First-principles data

Compound; Case; Theory; Remark; in-plane stress σ along the 4.96 Å cell vector (bulk reference at the same strain, + tensile, − compressive) [GPa]; in-plane normal stress of the equally strained bulk transverse to the 4.96 Å lattice vector (positive in tension) [GPa]; Bulk shear stress magnitude τ at the same strain (in-plane, along the 4.96 Å cell edge) [GPa]; Surface stress f along the 4.96 Å cell axis (f > 0 for tension) [N/m]; Surface stress ⊥ 4.96 Å cell edge (+ tensile, − compressive) [N/m]; Absolute value of the shear surface stress τ_xy with x parallel to the 4.96 Å lattice vector [N/m]
freestanding Hf0.5Zr0.5O2 membrane with (001) faces and 6 cation layers, derived from the monoclinic P21/c polymorph; Hf and Zr in alternate planes, at -3% biaxial strain, bare; r2SCAN+rVV10; not checked against measurements; -14.09; -12.15; 0.01; 4.23; 5.48; 5.32